{"compound": "IrAl", "space_group": "Pm-3m", "system": "random substitution of aluminum by titanium, 6.1 per 100 lattice sites, or 12% of the Al sites", "method": "DFT-PBEsol", "remark": "a cell changed shape, which a film might not allow", "typical distance from Ti to the nearest Ti [Å]": 3.54, "typical distance from Ti to the nearest Al [Å]": 2.93, "typical distance from Ti to the nearest Ir [Å]": 2.60, "typical distance from Al to the nearest Al [Å]": 2.93, "typical distance from Al to the nearest Ir [Å]": 2.59, "typical distance from Ir to the nearest Ir [Å]": 2.93}
{"compound": "lone Ir ad-atom on Mg(0001)", "method": "transition-state theory on r²SCAN+rVV10", "remark": "this method missed its lab check on barriers; the adatom is metastable, as it's lower once it enters or rearranges the surface; the prefactor is assumed, and may be tenfold off; only a scale, as the barrier is under 3 kT", "rate per path of exchange with a surface atom (250 °C) [s⁻¹]": 1.3e+12, "rate per path of exchange with a surface atom (400 °C) [s⁻¹]": 2.6e+12}
{"compound": "alpha-Al2O3", "system": "Zr atom occupying an Al lattice site complexed with a Hf atom occupying an Al lattice site, charge -2, atom: Zr with 6 O at 2.13 to 2.26 Å, 1 Hf at 2.52 Å and 1 Al at 2.70 Å, part of the defect", "method": "r²SCAN ΔSCF", "remark": "such values missed their lab check, which had only other elements", "core-level Zr 3d binding-energy shift (relative to Zr on Al's site at charge +1) [eV]": -6.51, "initial-state part of the Zr 3d shift (relative to Zr on Al's site at charge +1) [eV]": -5.62, "final-state (screening) part of the Zr 3d shift (relative to Zr on Al's site at charge +1) [eV]": -0.89}
{"compound": "O vacancy with 2 N in place of 2 O beside it near the interface of amorphous HfO2 on amorphous InGa3Zn2O8", "system": "0.7 Å into the amorphous InGa3Zn2O8 from interface 1", "method": "DFT-HSE06", "remark": "one site in one model; involves a charge at which two N have bonded as N2 or its anion; the defect moves or rebonds away from this site; this method missed its lab check", "isotropic N-14 hyperfine coupling of the atom with the most spin (charge state +5) [MHz]": 43.3}
{"compound": "α-cristobalite SiO2(101) surface with 4.9 single silanol groups per nm²", "system": "Si atom (in C5H14OSbSeSi; bonded to 3 C and Se) of the adsorbed product of the step O-Sb(OEt)2* + Se(SiMe3)2 → O-Sb(OEt)(Se(SiMe3))* + SiMe3(OEt) (earlier: Sb(OEt)3 binds at O-H and loses OEt as EtOH), coverage 0.61 per nm²", "method": "HSE06 ΔSCF on r²SCAN+rVV10 geometries", "remark": "its lab check passed, but had no case like this; the product may have lower forms; less sure, as electrons probably drifted into a level that the hole pulls down", "core-level Si 2p3/2 binding energy (from the vacuum level of the adsorbate-free surface, calibrated to one measured line) [eV]": 106.09, "core-level Si 2p3/2 binding-energy shift (relative to the substrate's own line) [eV]": -2.60}
{"compound": "extra Fe atom in fluorosilicate glass (SiOF) with 7% F", "system": "charge +1, mean over cells' lowest sites", "method": "DFT-r2SCAN", "remark": "this method missed its lab check; the glass is a bond-switching model", "distance from Fe to its nearest atom [Å]": 1.99}
{"compound": "a-In–Ga–Zn–O with cation ratio In:Ga:Zn = 3:2:1", "system": "Zn atom (bonded to 4 O; 3.43 Å from the defect) at interstitial H (charge +1; as a hydroxyl; nearest metals In at 2.5 Å, In at 2.5 Å, In at 2.6 Å, In at 3.1 Å and Ga at 3.3 Å)", "method": "LAK on r²SCAN geometries", "remark": "such values missed their lab check; a learned potential made the glass", "quadrupole coupling C_Q of ⁶⁷Zn [MHz]": 19.2}
{"compound": "MgO", "space_group": "Fm-3m", "system": "Pt on Mg's site, charge -2, atom: O with 4 Mg at 1.90 to 2.13 Å and 1 Pt at 2.03 Å, 2.0 Å from the defect", "method": "PBEsol ΔSCF on r²SCAN geometries", "remark": "such values missed their lab check", "core-level O 1s binding-energy shift (relative to the perfect crystal) [eV]": -1.23}
{"compound": "Ru", "space_group": "P6_3/mmc", "system": "ordered alloy with cadmium at a site fraction x = 1/16 on the ruthenium sublattice, neutral Ru15Cd cell of symmetry P-6m2, in tension along [0001], other stresses relaxed", "method": "DFT-r2SCAN", "remark": "run without spin, though a magnetic state lies lower at the highest stress", "strain energy (at 1% tensile strain) [meV/atom]": 1.9, "strain energy (at 2.5% tensile strain) [meV/atom]": 12.0, "strain energy (at 5% tensile strain) [meV/atom]": 45.1, "strain energy (at 7.5% tensile strain) [meV/atom]": 94.1, "strain energy (at 10% tensile strain) [meV/atom]": 151.5, "strain energy (at 12.5% tensile strain) [meV/atom]": 211.6}
{"compound": "clean Cu(111)", "system": "C atom (in C5O5W; bonded to O and W; one of 3 alike) of the adsorbed product of the step W(CO)6 → W(CO)5* + CO*, coverage 1.14 per nm²", "method": "PBEsol ΔSCF on r²SCAN+rVV10 geometries", "remark": "its lab check passed, but had no case like this; the product may have lower forms", "core-level C 1s binding energy (from the Fermi level, calibrated to one measured line) [eV]": 286.04}
{"compound": "a-In–Ga–Zn–O with cation ratio In:Ga:Zn = 3:1:1", "system": "O atom (bonded to 3 In; 3.69 Å from the defect) at an O vacancy holding one H (charge +1; as H on metal; the missing O was bonded to 3 In and 1 Zn; nearest metals In at 2.1 Å, In at 2.2 Å, Zn at 2.2 Å, In at 2.4 Å and Ga at 2.9 Å)", "method": "HSE06 on r²SCAN geometries", "remark": "such values missed their lab check; a learned potential made the glass", "quadrupole coupling C_Q of ¹⁷O [MHz]": 3.11}
{"compound": "bare RuAl(110)", "system": "ordered monolayer of the phosphonic acid C6H7O3P (R-PO(OH)2 → RPO3H* + ½ H2, R = phenyl), 3.99 molecules per nm², 2 per cell", "method": "optB88-vdW on rev-vdW-DF2 geometries", "remark": "not checked against measurements; r2SCAN+rVV10's magnetism here may be an artefact", "reaction energy per molecule (from the uncoated surface and the gas, negative if favourable) [eV]": -2.58}
{"compound": "4H-SiC", "system": "Ga atom occupying a Si lattice site complexed with a C antisite on the Si site, 4H polytype, charge -1, Cs symmetry, local vibrational mode: the 2nd highest of 4, mostly of atoms other than the defect's C, in a phonon gap", "method": "RPBE at r²SCAN's lattice", "remark": "its lab check passed, but had no case like this", "harmonic wavenumber [cm-1]": 695}
{"compound": "initially bare amorphous HfO2 surface with O replaced by 2 Cl (0.8 per nm²)", "system": "recoil ejection of Cl from the surface, kick along the outward normal to the Cl atom, which has 2 Cl-Hf bonds to the surface and lies 0.44 Å below the highest atom, 1.19 nm² cell at 0 K", "method": "r²SCAN+rVV10 on r²SCAN geometries", "remark": "not checked against measurements; a learned potential made the glass", "frozen-atom removal energy (to take neutral Cl far away with every atom frozen) [eV]": 5.90}
{"compound": "cubic diamond (C)", "system": "C vacancy complexed with a C vacancy, net spin 0 μB at charge +2 and 1 μB at charge +1", "method": "HISS", "remark": "such barriers missed their lab check, and real ones can be far lower", "classical capture barrier from the configuration-coordinate curves (hole capture at charge +1) [eV]": 0.01, "Marcus capture barrier (hole capture at charge +1) [eV]": 0.01}
{"compound": "clean Mo(110)", "system": "surface Mo atom (bonded to 10 Mo, and to B of the adsorbate; level with the adsorbate-free surface's top heavy atom) beside the adsorbed product of the step B2H6 → H* + B2H5* (B2H6 dissociates at its B-H bond), coverage 0.89 per nm²", "method": "r²SCAN+rVV10", "remark": "the product may have lower forms", "shortest bond length Mo-Mo [Å]": 2.67, "longest bond length Mo-Mo [Å]": 3.16, "bond length Mo-B (to the adsorbate) [Å]": 2.35}